Calculated properties

SrLaGaO4 (I4mm), Si substituting for Ga, 1 in 5 / revTPSS (remark: doubtful) / net μ_spin per cell 0.063 μ_B / max. atomic spin moment m_s 0.008 μ_B
cubic MgGeFe4O8 (F-43m), Va_O^0 (next to 3 Fe and 1 Mg), 28-atom cell / HSE06 / net μ_spin per cell 34.01 μ_B / max. atomic spin moment m_s 3.897 μ_B
tetragonal sodium lanthanum titanate (I-42m), Nb_Ti, 25% Nb / r2SCAN (remark: doubtful) / net μ_spin per cell 0.250 μ_B / max. atomic spin moment m_s 0.064 μ_B
BiSbSe3, Mn substituting for Bi in a sheet, 25% Mn / PBEsol / net μ_spin per cell 4 μ_B / max. atomic spin moment m_s 3.581 μ_B
β-silicon nitride, C_N (site 1 of 2), 1 in 16 / vdW-DF-cx (remark: doubtful) / net μ_spin per cell 1 μ_B
frankdicksonite (barium fluoride), La_Ba, 1 in 8 / LDA (remark: doubtful) / net μ_spin per cell 0.157 μ_B / max. atomic spin moment m_s 0.009 μ_B
monoclinic SiGe (Cm), Va_Ge^0 (next to 1 Ge and 3 Si), 36-atom cell / HSE06 / net μ_spin per cell 2 μ_B / max. atomic spin moment m_s 0.210 μ_B
SD-Li2PNO2, Si_P, 1 in 6 / PW91 / net μ_spin per cell 1 μ_B / max. atomic spin moment m_s 0.224 μ_B
orthorhombic CaCdF4 (calcium cadmium fluoride) (Pmmn), Ag_Ca, 1 in 4 / PBE / net μ_spin per cell 1 μ_B / max. atomic spin moment m_s 0.567 μ_B
tetragonal KAg2SbS4 (I-42m), Cd_Ag, 1 in 8 / mBJ (remark: doubtful: the moment doesn't fit the electron count, so bands are partly filled on this k-mesh) / net μ_spin per cell 0.748 μ_B / max. atomic spin moment m_s 0.033 μ_B
monoclinic Ga2Al2GeO8 (Cm), Va_Al^0 (6-fold site), 26-atom cell / PBE / net μ_spin per cell 2.998 μ_B / max. atomic spin moment m_s 0.561 μ_B
TiPtSi (Pnma), As substituting for Si, 25% As / PW91 (remark: doubtful) / net μ_spin per cell 0.290 μ_B / max. atomic spin moment m_s 0.063 μ_B
Li2NbSbO6 (R-3), neutral Sb vacancy, 40-atom cell / vdW-DF2 / net μ_spin per cell 5 μ_B / max. atomic spin moment m_s 0.972 μ_B
rhombohedral Al4P3As (R3m), Al_P^0 (site 2 of 3), 32-atom cell / PBEsol+D3(BJ) (remark: doubtful) / net μ_spin per cell 0.183 μ_B / max. atomic spin moment m_s 0.016 μ_B
rhombohedral Ga4P2AsSb (R3m), Va_Ga^0 (next to 3 P and 1 Sb), 32-atom cell / LDA (remark: doubtful) / net μ_spin per cell 0.207 μ_B / max. atomic spin moment m_s 0.038 μ_B
trigonal InAl2N3 (indium aluminum nitride) (P3m1), Si_Al (site 2 of 4), 1 in 12 / PBEsol (remark: doubtful) / net μ_spin per cell 0.107 μ_B / max. atomic spin moment m_s 0.006 μ_B